a-InGaO (In:Ga = 3:1), O atom (neighbours In at 2.07 Å (which has 6 O), In at 2.23 Å (6 O), In at 2.34 Å (6 O), In at 2.60 Å (6 O)), pristine, quenched model 2, 1 eV broadening, energies calibrated against the measured ZnO peak
functional: r²SCAN with a full core hole
remark: such values missed their lab check; a learned potential made the glass
onset of the O K-edge absorption (where the cross-section reaches 0.25 Mb): 530.75 eV
centroid of the O K-edge absorption (over 528 to 548 eV): 537.82 eV
peak energy of the O K-edge absorption (1st of 2 peaks): 532.3 eV
peak energy of the O K-edge absorption (2nd of 2 peaks): 538.2 eV

non-crystalline TiO2 with 4.1 surface OH groups per square nanometer, reaction [C2H5O]* + Ru(tmm)(CO)3 → [C2H5O]Ru(tmm)(CO)2* + CO (Ru(tmm)(CO)3 = tricarbonyl(trimethylenemethane)ruthenium) at a full inhibitor layer of ethanol (bound by EtOH + OH* → C2H5O* + H2O; 4.1 per nm²), slab cell with a surface area of 1.46 nm²
functional: optB88-vdW//r²SCAN+rVV10
remark: not checked against measurements; one patch of a glass that a learned potential made
reaction energy (from the separated reactants to the adsorbed products): 0.46 eV

gaseous GaBr3⁻, doublet, anion of: gallium tribromide
functional: ωB97X-D3(BJ)
Ga-Br distance (center to ligand): 2.402 Å
Br-Ga-Br angle: 108 degrees

aqueous conversion of [BiCl4(H2O)2]⁻ (octahedral, singlet) to [BiCl4(H2O)]⁻ (square pyramidal, singlet), H₂O(l) used to balance the equation
functional: PBE0-D3(BJ)/SMD//B3LYP-D4 with no outer waters
remark: not checked against measurements
standard Gibbs energy change at 25 °C: -7.0 kJ/mol

W/a-HfO2/W junction with (110)-oriented electrodes, O atom (bonded to 2 Hf at 1.88 to 2.03 Å with an angle of 114°; 3.6 Å into the amorphous HfO2 from the electrode's outer plane) in a stack
functional: r2SCAN
remark: one small model of the interface; the stack has a lower, rebuilt form
Bader charge of O (ground state): -1.24 e
gain of electrons on the atom with a core hole (in the bands within about 1 eV of the Fermi level): 0.00

PH3 adsorbed on amorphous SiO2 with 4.1 OH per nm², coverage 0.69 per nm², intact
functional: rev-vdW-DF2//r²SCAN+rVV10
remark: the same calculation in r2SCAN+rVV10 missed its lab check; one small patch, and a learned potential made the glass; the surface is metastable, as it has a lower form
adsorption energy (negative if bound): -0.47 eV

RhAl [#221], N atoms randomly occupying interstitial sites, 2.8 for every 100 atomic sites of the perfect crystal
functional: PBEsol
root-mean-square displacement of the atoms from their lattice sites: 0.10 Å
largest principal strain against the perfect crystal at equal volume (in any cell, uncertain by up to 2 points): 1.3 %
mean number of Al neighbors of an interstitial: 2
mean number of Rh neighbors of an interstitial: 2.7

wurtzite GaN with Y on 8.33% of the cation sites, (0001) film at +1% biaxial strain, one quasi-random Ga44Y4N48 cell, uniform polarization reversal through the layered hexagonal structure
functional: PBEsol
spontaneous polarization (half the charge switched along c): 122.8 μC/cm²

HfO2 (polar orthorhombic Pca2₁) doped with Ca on 3.12% of the cation sublattice and charge-balanced by vacancies on 1.56% of O sites, Hf31CaO63 SQS (one configuration), (001) film, in-plane strain -3% biaxial, single domain, long axis labelled 1, polarization axis labelled 3 with its sense taken from the fluorite parent
functional: PBEsol
remark: not checked against measurements; functionals disagree widely
piezoelectric constant e33: -0.38 C/m²

ZrO2 (polar orthorhombic Pca2₁) doped with In on 6.25% of the cation sublattice and charge-balanced by vacancies on 1.56% of O sites, fully relaxed, one Zr30In2O63 special quasirandom structure (SQS), single-domain, x_1 along the long axis and x_3 along P, with P referenced to fluorite
functional: HSE06
remark: not checked against measurements
piezoelectric constant d33: -1.1 pm/V
piezoelectric constant d31: -4.1 pm/V
piezoelectric constant d32: -2.1 pm/V
piezoelectric constant d15: -3.0 pm/V
piezoelectric constant d24: 7.5 pm/V
piezoelectric constant d33,f of a clamped film (along c): -2.90 pm/V

3C-SiC, interstitial nickel atom, neutral charge state
functional: r2SCAN
distance from Ni to C (the 4 nearest C): 1.98 Å
stretching force constant between Ni and C (the 4 nearest C): 9.6 eV/Å²
distance from Ni to Si (the 6 nearest Si): 2.26 Å
stretching force constant between Ni and Si (the 6 nearest Si): 4.7 eV/Å²

clean Cu(111) surface after addition of 18.2 H/nm², recoil ejection of H from the surface, primary knock-on atom H in the topmost position, 3 H–Cu bonds to the slab, directed along the normal toward vacuum, 0.66 nm² cell, 0 K
functional: r²SCAN molecular dynamics
remark: not checked against measurements
outward kinetic energy left to the H once it has escaped (estimated after a recoil of 2.491 eV): 0.07 eV
outward kinetic energy left to the H once it has escaped (estimated after a recoil of 3.674 eV): 1.25 eV

CH3C(CH2)NH2 adsorbed on the Rh (111) facet
functional: r²SCAN+rVV10//rev-vdW-DF2
remark: the same calculation in rev-vdW-DF2 missed its lab check; the slab's lower magnetic state isn't used
adsorption energy (negative if bound): -2.20 eV
formation energy (against CH4(g), NH3(g) and H2(g)): 1.44 eV

gas-phase reaction e + AsH(OH) → OH⁺ + AsH + 2e
functional: CCSD(T)//ωB97X-D3(BJ)
remark: not checked against measurements
thermochemical threshold energy at 0 K: 16.16 eV

BH adsorbed on Ir(111), lateral cell area: 1.03 nm²
functional: RPBE//rev-vdW-DF2
mean formation energy per adsorbate (15.5 per nm², against BH3(g) and H2(g)): -1.66 eV
mean formation energy per adsorbate (17.4 per nm², against BH3(g) and H2(g)): -1.44 eV
mean formation energy per adsorbate (21.3 per nm², against BH3(g) and H2(g)): -1.12 eV
mean formation energy per adsorbate (23.3 per nm², against BH3(g) and H2(g)): -0.95 eV

free-standing HfO2(111) (rhombohedral R3 parent phase, thickness of 5 cation layers), indexed on a 5.1 × 5.1 × 5.1 Å cell, 1×2 cell, with 1 × (O²⁻ added on the positive face and O²⁻ taken off on the negative face) per 88 Å² cell, faces named by its polarization as cut
functional: r²SCAN on r²SCAN+rVV10 geometries
remark: not checked against measurements; the film left that phase as it relaxed, and what it became depends on the search
excess energy per surface area (mean of both faces, relative to the crystal): 0.931 J/m²
energy relative to the bulk monoclinic (P21/c) phase: 459.6 meV per cation
vacuum level at the polarization's positive face minus that at its negative face: 0.02 eV

Al_Hf substitution in the Ti3AlC(001)/amorphous HfO2/Ti3AlC(001) sandwich, interface 1, 2.9 Å from the electrode's outermost plane, site bonded to 1 Al and 5 O, 7.2×10¹³ /cm²
functional: r2SCAN
remark: one site in one model; includes a wider rearrangement of the stack; not checked against measurements
formation energy at the electrode's Fermi level (against fcc Al and hcp Hf): 1.26 eV

TiSi2 [#70], random distribution of P on the Si sublattice, mean over directions with stationary atoms, defect-to-lattice-site ratio 11.9:100, or 18% of the silicon positions
functional: r²SCAN + Kubo-Greenwood on PBEsol geometries
remark: not checked against measurements; over 15% unsure, as the sampled cells differ; the extrapolation to zero broadening is over 20% unsure
residual resistivity: 16.3 μΩ cm
residual resistivity per defect concentration: 1.4 μΩ cm per % of sites

a-InGaZnO (In:Ga:Zn = 10:1:1) with one O atom replaced by F, threefold O site in the pristine host with Ga at 1.84 Å and In at 2.04 and 2.14 Å, EF = EC, ½F2 and ½O2 as references
functional: HSE06
remark: a learned potential made the glass; not checked against measurements; one site in one model; includes a lasting rearrangement of the glass
formation energy (charge -1): 0.58 eV

initially bare β-Si3N4(10-10), after adsorbing 13.6 Cl per nm², reaction 1/2 Cl2(g) → Cl(surface), 1.32 nm² cell
functional: rev-vdW-DF2//r²SCAN+rVV10
remark: not checked against measurements; a rebuilt layer, which a real surface needn't reach
mean reaction energy (from zero up to this coverage): -0.90 eV
mean reaction energy (from 9.1 per nm² up to this coverage): 0.48 eV

the gas-phase dissociative electron attachment e⁻ + TeH(vinyl) → Te(vinyl)⁻ + H
functional: CCSD(T)//ωB97X-D3(BJ)
remark: not checked against measurements
thermochemical threshold energy at 0 K: 0.71 eV

bare Si(100), with buckled dimers (p(2×2)), surface Si atom (bonded to 3 Si, and to O of the adsorbate; 0.4 Å below the adsorbate-free surface's top heavy atom) beside reacted AlMe2(OiPr) (split into C4H10AlO (on Si) and CH3 (on Si)), coverage 0.85 per nm²
functional: r²SCAN on r²SCAN+rVV10 geometries
remark: other products may be lower
Bader charge of Si (ground state): 0.34 e
Bader charge of Si (with the core hole, counting its charge): -0.44 e

Mg at an Ta site in a-TaC, averaged over the different sites
functional: r2SCAN
remark: not checked against measurements; a learned potential made the glass
substitution energy (against bulk Mg and bulk Ta): 1.45 eV

beta-Ga2O3, interstitial nitrogen atom, charge +2, spin 1/2, about C1 symmetry, nucleus: Ga with 4 O at 1.83 to 1.89 Å, 2.86 Å from the atom with the most spin
functional: PBEsol on HSE06 geometries
quadrupole coupling eQVzz/h of ⁶⁹Ga: 14.4 MHz
net spin on the atom (in its Voronoi cell): 0.004 electrons

interstitial C segregated to the RuAl(110)/TiN(111) interface with N termination of the TiN, one solute per 1.64 nm² of interface, lattice-matched at 13:21 surface cells with a 11.3° twist, mismatch strain of 1.7% and -1.2% taken up by TiN
functional: r2SCAN
remark: this method missed its lab check; an idealized interface, with no sites tried inside the TiN; the host has moments that may be an artifact
Rice-Wang change in the work of separation per solute atom (negative if embrittling) (solute on the RuAl fracture surface): -0.77 eV
change in the work of separation per area (solute on the RuAl fracture surface): -0.08 J/m²

interstitial La in amorphous SiBCN containing 8% H, q = +3 e, Fermi level in mid-gap, arithmetic mean over the global-minimum sites of the cells
functional: r2SCAN
remark: not checked against measurements; the glass is a bond-switching model; the guest binds to a flaw of the glass in some cells; the glass settled further in some cells
solution energy (against bulk La): -1.89 eV
solution energy (against a free La atom): -5.82 eV

the gas-phase ion-pair formation e⁻ + RuCp → Ru⁺ + Cp⁻ + e⁻
functional: B2GP-PLYP-D3(BJ)//ωB97X-D3(BJ)
remark: not checked against measurements; an atom's spin-orbit lowering may be too small
thermochemical threshold energy at 0 K: 8.74 eV

one In atom on free-standing monolayer h-BN with a 21.8° tilt boundary of pentagons and heptagons, with B-B bonds
functional: RPBE on r²SCAN+rVV10 geometries
remark: not checked against measurements
barrier to pass through the sheet from where it lands (from above): 6.83 eV
barrier to pass through the sheet from where it lands (from below): 6.63 eV

reaction MoH2Cp2* → MoH2(Cp)* + (Cp)* on Si-terminated tetragonal MoSi2(112)
functional: harmonic transition-state theory on rev-vdW-DF2
remark: this method missed its lab check on barriers; DFT didn't follow the whole path
log10 of the forward rate constant in s⁻¹ (200 °C): 0.8
log10 of the forward rate constant in s⁻¹ (300 °C): 2.9
log10 of the forward rate constant in s⁻¹ (400 °C): 4.4
log10 of the reaction probability per collision from the gas (300 °C): -3.2

atomic F adsorbed on Ni/Si-terminated NiSi(010) (axes b < a < c)
functional: rev-vdW-DF2
remark: this method missed its lab check on binding energies
harmonic free energy of adsorption at 10 Pa (200 °C): -4.45 eV
harmonic free energy of adsorption at 10 Pa (300 °C): -4.24 eV
harmonic free energy of adsorption at 10 Pa (400 °C): -4.03 eV

amorphous In2O3, O atom (bonded to 3 In; 3.09 Å from the defect) at interstitial H (charge +1; as a hydroxyl; nearest metals In at 2.5 Å, In at 2.6 Å, In at 2.9 Å, In at 3.1 Å and In at 3.3 Å)
functional: r2SCAN
remark: such values missed their lab check; a learned potential made the glass; the structure isn't a minimum in HSE06
quadrupole coupling C_Q of ¹⁷O: -2.05 MHz
field-gradient asymmetry η: 0.63

isolated system of one neutral aluminum atom and one neutral krypton atom, pair energy minus the sum of the isolated-atom energies, lowest state found
functional: scalar-relativistic ωB97M-V
remark: not checked against measurements
interaction energy (0.5 Å apart): 979.9 eV
interaction energy (0.6 Å apart): 563.8 eV
interaction energy (0.7 Å apart): 333.8 eV
interaction energy (0.8 Å apart): 211.0 eV
interaction energy (0.9 Å apart): 141.4 eV
interaction energy (1 Å apart): 98.28 eV